Crystal  Symmetry  Case  Functional  Remark  Result
MgHgF₃  Pm3̄m  -  r²SCAN  -  ΔEf -2.6 eV atom⁻¹
ordered MoS₁.₂₅Se₀.₂₅Te₀.₅  Cm  -1.5% biaxial strain in the (100) plane  PBE0@PBE  -  theoretical bandgap energy 1.8 eV
ordered Sn₂Ge₀.₅Si₀.₅O₄  P3m1  -  SevenNet-0 (machine-learned potential)  -  ΔEf -1.5 eV atom⁻¹
Cd4Se3Te  Pmm2  -  PET-MAD-S 1.6 (machine-learned potential)  -  bulk elastic modulus 44 GPa
ordered In₀.₂₅Sc₀.₂₅Al₀.₅N  R3̄m  on the lattice of YScAl2N4  PBEsol  -  nearest-neighbor distance averaged over all atoms 2.154 angstrom; mean distance d_avg of the 6 nearest atoms from the In site 2.309 angstrom
GeSiN₂O  P2₁  +2% biaxial strain in the (100) plane, other dimensions held  LDA  -  theoretical smallest valence-to-conduction band gap at the same k-point 3.604 eV
TaVCN  R3m  -  LAK  -  ΔEf -0.8 eV atom⁻¹
ordered Ge₀.₅Sn₀.₅S  P4mm  -  rev-vdW-DF2  doubtful  cell length c 4.114 angstrom
Au₂PdSn₂Sb  P4̄m2  -  PBEsol  -  crystal density 10.47 g/cc; nearest-neighbor distance averaged over all atoms 2.803 angstrom; lattice parameter along the a axis 4.636 angstrom; cell length c 6.345 angstrom; mean distance d_avg of the 4 nearest atoms from the Pd site 2.791 angstrom
ordered Hf₀.₂₅Zr₀.₃₇₅Ti₀.₃₇₅Si  Pmm2  at 3 GPa  r²SCAN  -  volume per atom 16 A^3/atom
Ni₃Au₃Sn₂  Pmm2  -  PBE  -  volume per atom 16 A^3/atom
PdNiB  Pmn2₁  -  PBE  -  theoretical bandgap energy 0.0 eV
Hf₄NbN₅  I4/mmm  +2.4% biaxial strain in the (100) plane  PBE  doubtful  electronic DOS in a window of about ±0.2 eV centered on the Fermi energy 0.344 states/eV per atom
ordered VSe₀.₅S₀.₅  Pmmn  -  PBEsol  -  theoretical bandgap energy 0.0 eV
CdZnGeO₄  Imma  -  PBEsol  -  theoretical smallest valence-to-conduction band gap at the same k-point 0.617 eV
BiSbAs2O10  P-1  +1% biaxial strain in the (100) plane  PBE  -  electron band mass 0.70 m_0